Simulation summary

At the PBE+D3 level, Ag2WO4 (silver(I) tungstate) in Pnn2 (remark: the highest of several in any direction) shows an ω_LO(q → 0) of 862 1/cm.
At the HSE06+D3 level, KFeO2 in Pbca (remark: in its own antiferromagnetic order) shows a net magnetic moment μ of 0.00 Bohr magnetons per atom.